Simulation summary

PtAuAl (Cmme, no. 67) ((2,2) superlattice) was studied in DFT (r2SCAN), where its Debye temperature (elastic) equals 191.6 K.
Within SevenNet-l3i5 (machine-learned potential), La₂SeSF₂ (P4mm, no. 99) ((1,1) superlattice) is found to have a Debye temperature (elastic) of 295.8 K.
VSnO₄ (P4̄2₁m, no. 113) ((2,2) superlattice) was studied in DFT-PBEsol, where its Debye temperature (elastic) equals 617.7 K.
Within MACE-MPA-0 (machine-learned potential), Sc4CuAuZnAl (R3m) (1 + 1 superlattice) is found to have a Debye temperature (elastic) of 325.0 K.
Within PET-OMat-S (machine-learned potential), ordered PbSi₂.₅Ge₂.₅ (Pm, no. 6) ((1,1) superlattice) is found to have a Debye temperature (elastic) of 297.0 K.
ordered RuPSe₀.₅S₀.₅ (Pc, no. 7) ((2,2) superlattice) was studied in SevenNet-l3i5 (machine-learned potential), where its Debye temperature (elastic) equals 411.7 K.
Within DFT-PBEsol, SrPtSnSiGe (P4mm) (1 + 1 superlattice) is found to have a Debye temperature (elastic) of 260.4 K.
ordered TaPtSi₀.₂₅Ge₀.₇₅ (Pm, no. 6) was studied in PET-OMAD-S (machine-learned potential), where its Debye temperature (elastic) equals 222.2 K.
Within MACE-MPA-0 (machine-learned potential), BiNbO₄ (P2/c, no. 13) is found to have a Debye temperature (elastic) of 354.9 K.